Crystal & Case & Functional & Remark & Result \\
\hline
polar Pca2_1 Hf0.5Zr0.5O2(111) slab between the (0001) faces of two ruthenium electrodes shorted together & 6 cation planes thick, ordered alloy, hcp Ru strained to fit the film, abrupt single-domain model, polarization counted from cubic fluorite, with Ta in place of the metal of the electrode's first plane at its top interface, at the bottom electrode & r2SCAN+rVV10 & this method missed its lab check; an electrode reconstructed; includes any change in the interface's bonding & change in the electron barrier on polarization switching (pointing away from the electrode minus toward it) -0.29 eV; effective screening length -0.038 Å \\
a shorted capacitor of wurtzite Al0.67Sc0.33N (0001) between Ti-ended TiN(111) electrodes & 8 cation planes thick, ordered alloy with zigzag chains of the rarer cation, rock-salt TiN strained to fit the film, abrupt single-domain model, with 1/3 H added for each outermost cation at its top interface, at the top electrode & PBEsol on r2SCAN+rVV10 geometries & the same calculation in r2SCAN+rVV10 missed its lab check; the electrode is strained by up to 5.6%; includes any change in the interface's bonding & change in the electron barrier on polarization switching (pointing away from the electrode minus toward it) -0.65 eV \\
polar Pca2_1 Hf0.5Zr0.5O2(001) slab between the (110) faces of two molybdenum electrodes shorted together & 8 cation planes thick, ordered alloy, bcc Mo strained to fit the film, abrupt single-domain model, polarization counted from cubic fluorite, with 1/2 N added for each outermost cation at its top interface, at the top electrode & PBEsol with a finer k-mesh on r2SCAN+rVV10 geometries & the same calculation in r2SCAN+rVV10 missed its lab check; includes any change in the interface's bonding & change in the electron barrier on polarization switching (pointing away from the electrode minus toward it) -0.29 eV \\